Simulation summary

crystal, space group, system, theory, surface energy [J/m²]
AuSnBi2, Pmmn, "(100) surface, 3.9 Å film", PET-OMat-S (machine-learned potential), 0.32